Calculated properties

[RPBE] Ru at the Cu/TiN coincidence phase boundary with (111) planes facing each other and Ti-terminated TiN, one solute atom per 0.66 nm², matched at 4:3 surface cells, rotated by 30°, TiN strained by -2.4% and -2.4% (remark: the same calculation in r2SCAN missed its lab check; an idealized interface, with no sites tried inside the TiN; the conductor would break within itself first): Rice-Wang change in work of separation per solute atom, solute on the Cu fracture surface (negative if embrittling) = 1.03 eV
[DFT-r2SCAN] Sb substituting for Si at the coincidence interface of tetragonal WSi2(110) with Si-terminated 3C-SiC(111), one solute atom per 0.71 nm², matched at 4:9 surface cells, rotated by 0.2°, SiC strained by -1.7% and -2.5% (remark: this method missed its lab check; an idealized interface, with no sites tried inside the SiC): change in Griffith work of interfacial separation per solute atom (Rice-Wang, negative if embrittling), solute on the WSi2 fracture surface = -1.40 eV, ΔW_sep/A, solute on the WSi2 fracture surface = -0.32 J/m2
[DFT-PBEsol] W atom at the [1-210]-axis symmetric tilt grain boundary on the (10-11) plane of hcp Ru, one solute atom per 0.66 nm² (remark: only its sign in r2SCAN was checked against measurements): Rice-Wang change in cleavage work per impurity atom (negative when embrittling), impurity left in place on cleavage = 0.48 eV
[DFT-PBEsol] interfacial S in the Mo(110)/Al2O3(0001) coincidence interface (alpha polymorph of Al2O3, Al-terminated), one solute atom per 0.77 nm², matched at 11:4 surface cells, rotated by 7.1°, Al2O3 strained by 2.4% and -3.9% (remark: the same calculation in r2SCAN missed its lab check; an idealized interface, with no sites tried inside the Al2O3; the cell's two interfaces act on each other across the thin layer): Rice-Wang change in work of separation per solute atom, solute on the Mo fracture surface (negative if embrittling) = -1.88 eV
[DFT-r2SCAN] chlorine substituting for silicon at the B20 CoSi(001)–O-terminated α-quartz SiO2(0001) coincidence interface, one solute atom per 1.54 nm², matched at 8:7 surface cells, rotated by 0°, SiO2 strained by 2.9% and 1.8% (remark: this method missed its lab check; an idealized interface, with no sites tried inside the SiO2; the partner has distorted; the host has moments that may be an artifact; the interface was relaxed in a higher electronic state; a lower, rearranged form isn't counted; the conductor would break within itself first; the fracture surfaces are metastable; the bare oxygen-rich face may have a lower form): change in Griffith work of interfacial separation per solute atom (Rice-Wang, negative if embrittling), solute on the CoSi fracture surface = -1.72 eV, ΔW_sep/A, solute on the CoSi fracture surface = -0.18 J/m2
[DFT-PBEsol] Co at the coincidence boundary between Cu (111) and 3C-SiC (-1-1-1) terminated by C, one solute atom per 0.72 nm², matched at 13:9 surface cells, rotated by 13.9°, SiC strained by -1.4% and -1.4% (remark: the same calculation in r2SCAN missed its lab check; an idealized interface, with no sites tried inside the SiC; includes a transfer of charge that parted faces wouldn't have): change in Griffith work of interfacial separation per solute atom (Rice-Wang, negative if embrittling), solute on the SiC fracture surface = -0.37 eV
[RPBE] P substituting for Al at the Σ3 (112)[1-10] symmetric tilt grain boundary in CsCl-type NiAl, one solute atom per 0.80 nm² (remark: not checked against measurements): change in Griffith work of interfacial separation per solute atom (Rice-Wang, negative if embrittling), solute at the energetically preferred site on either fracture surface = -1.24 eV
[RPBE] interstitial C at the metastable form of the coincidence interface of Al3Sc(111) with N-terminated wurtzite AlN(000-1), one solute atom per 1.16 nm², matched at 4:13 surface cells, rotated by 13.9°, AlN strained by 3.2% and 3.2% (remark: the same calculation in r2SCAN missed its lab check; an idealized interface, with no sites tried inside the AlN; the clean interface may be only metastable; the conductor would break within itself first; the fracture surfaces are metastable; includes a transfer of charge that parted faces wouldn't have): change in Griffith work of interfacial separation per solute atom (Rice-Wang, negative if embrittling), solute on the AlN fracture surface = -0.96 eV
[DFT-r2SCAN] Mg at the Σ5 (001) twist grain boundary in bcc Mo, one solute atom per 0.99 nm² (remark: only its sign was checked against measurements): Rice-Wang change in cleavage work per impurity atom (negative when embrittling), impurity left in place on cleavage = -1.33 eV, change in the Griffith work of interfacial separation due to the solute (solute left at the site where cleavage finds it) = -0.21 J/m2
[DFT-r2SCAN] Si at the Ir Σ3 (112)[1-10] symmetric tilt GB (fcc), one solute atom per 0.72 nm² (remark: only its sign was checked against measurements): change in Griffith work of interfacial separation per solute atom (Rice-Wang, negative if embrittling), solute at the energetically preferred site on either fracture surface = -1.32 eV, change in work of separation per unit area (solute at its most stable site on either fracture surface) = -0.29 J/m2
[DFT-PBEsol] interfacial fluorine interstitial in coincidence-matched Al3Sc(111)/Ru(0001), one solute atom per 0.87 nm², matched at 3:13 surface cells, rotated by 16.1°, Ru strained by 2.7% and 2.7% (remark: the same calculation in r2SCAN missed its lab check; an idealized interface, with no sites tried inside the Ru; the conductor would break within itself first): change in Griffith work of interfacial separation per solute atom (Rice-Wang, negative if embrittling), solute on the Al3Sc fracture surface = -1.64 eV
[DFT-PBEsol] S at the coincidence interface of Mo(110) with N-terminated TiN(111), one solute atom per 0.98 nm², matched at 14:13 surface cells, rotated by 0.8°, TiN strained by 0.2% and -2.7% (remark: the same calculation in r2SCAN missed its lab check; an idealized interface, with no sites tried inside the TiN; the fracture surfaces are metastable): Rice-Wang change in work of separation per solute atom, solute on the Mo fracture surface (negative if embrittling) = -4.27 eV
[DFT-r2SCAN] cobalt at the asymmetric Σ9 (111)/(-1-15)[1-10] tilt boundary in face-centered cubic copper, one solute atom per 1.00 nm² (remark: only its sign was checked against measurements): change in Griffith work of interfacial separation per solute atom (Rice-Wang, negative if embrittling), solute at the energetically preferred site on either fracture surface = 0.02 eV, change in work of separation per unit area (solute at its most stable site on either fracture surface) = 0.00 J/m2
[DFT-r2SCAN] B at the coincidence interface between Ir(111) and bcc Ta(110), one solute atom per 0.77 nm², matched at 6:5 surface cells, rotated by 19.5°, Ta strained by 0.8% and -1.3% (remark: this method missed its lab check; an idealized interface, with no sites tried inside the Ta; the conductor would break within itself first): Rice-Wang change in work of separation per solute atom, solute on the Ir fracture surface (negative if embrittling) = -0.73 eV, work of separation with solute minus that without, per area (solute on the Ir side of the fracture) = -0.15 J/m2
[rev-vdW-DF2] interstitial F at the coincidence interface of C54 TiSi2(001) with two sheets of graphene, one solute atom per 0.59 nm², matched at 1:4 surface cells, rotated by 0.1°, graphene strained by -2.8% and -3.4%, with a the shortest axis and c the longest (remark: the same calculation in r2SCAN missed its lab check; an idealized interface, with no sites tried inside the graphene): Rice-Wang cohesion enhancement per segregant atom on the graphene fracture face (negative values indicate embrittlement) = 2.70 eV
[RPBE] cobalt at the coincidence-lattice interface of molybdenum (110) with the tantalum-terminated (0001) face of WC-type TaN, one solute atom per 1.05 nm², matched at 15:14 surface cells, rotated by 0.4°, TaN strained by 1.4% and -0.7% (remark: the same calculation in r2SCAN missed its lab check; an idealized interface, with no sites tried inside the TaN): change in Griffith work of interfacial separation per solute atom (Rice-Wang, negative if embrittling), solute on the TaN fracture surface = -0.43 eV
[DFT-PBEsol] C replacing Si at the (114)[1-10] STGB in C11b WSi2, one solute atom per 0.82 nm² (remark: not checked against measurements): Rice-Wang change in cleavage work per impurity atom (negative when embrittling), impurity left in place on cleavage = 0.90 eV
[DFT-r2SCAN] F at the Rh Σ3 (111)[1-10] symmetric tilt GB (fcc), one solute atom per 0.75 nm² (remark: only its sign was checked against measurements; the host has moments that may be an artifact): Rice-Wang change in cleavage work per impurity atom (negative when embrittling), impurity left in place on cleavage = -2.57 eV, change in the Griffith work of interfacial separation due to the solute (solute left at the site where cleavage finds it) = -0.55 J/m2
[DFT-PBEsol] interstitial C at the coincidence interface of Al-terminated θ-CuAl2(001) with O-terminated α-quartz SiO2(0001), one solute atom per 1.08 nm², matched at 3:5 surface cells, rotated by 15°, SiO2 strained by 3.5% and -0.4% (remark: the same calculation in r2SCAN missed its lab check; an idealized interface, with no sites tried inside the SiO2; the partner has distorted; the conductor would break within itself first; the fracture surfaces are metastable; the bare oxygen-rich face may have a lower form): change in Griffith work of interfacial separation per solute atom (Rice-Wang, negative if embrittling), solute on the CuAl2 fracture surface = 0.71 eV
[DFT-PBEsol] Al replacing Ni at the (011) twin boundary in NiSi with the MnP structure, one solute atom per 0.66 nm² (remark: not checked against measurements): change in Griffith work of interfacial separation per solute atom (Rice-Wang, negative if embrittling), solute at the energetically preferred site on either fracture surface = -0.86 eV
[DFT-r2SCAN] Ru-substituting Cu at the [001] symmetric tilt Σ5 (310) grain boundary in CsCl-type RuAl, one solute atom per 0.84 nm² (remark: not checked against measurements): change in Griffith work of interfacial separation per solute atom (Rice-Wang, negative if embrittling), solute at the energetically preferred site on either fracture surface = -0.70 eV, change in work of separation per unit area (solute at its most stable site on either fracture surface) = -0.13 J/m2, solute segregation energy to the free surface of RuAl, substitutional bulk reference, most favourable site on either fracture surface (negative favours segregation) = -0.66 eV
[DFT-PBEsol] interstitial H at the Σ5 (310)[001] symmetric tilt grain boundary in θ-CuAl2, one solute atom per 0.91 nm² (remark: not checked against measurements): change in Griffith work of interfacial separation per solute atom (Rice-Wang, negative if embrittling), solute at the energetically preferred site on either fracture surface = -0.73 eV
[DFT-r2SCAN] N at the W Σ3 (111) symmetric tilt GB with [1-10] tilt axis (bcc), one solute atom per 0.70 nm² (remark: only its sign was checked against measurements): change in Griffith work of interfacial separation per solute atom (Rice-Wang, negative if embrittling), solute at the energetically preferred site on either fracture surface = 0.20 eV, change in work of separation per unit area (solute at its most stable site on either fracture surface) = 0.05 J/m2
[DFT-PBEsol] fluorine incorporated interstitially at the coincidence phase boundary between Si-terminated, (111)-oriented CoSi2 and (0001)-oriented ruthenium, one solute atom per 0.86 nm², matched at 7:13 surface cells, rotated by 5.2°, Ru strained by 2% and 2% (remark: the same calculation in r2SCAN missed its lab check; an idealized interface, with no sites tried inside the Ru; the conductor would break within itself first): change in Griffith work of interfacial separation per solute atom (Rice-Wang, negative if embrittling), solute on the CoSi2 fracture surface = -3.16 eV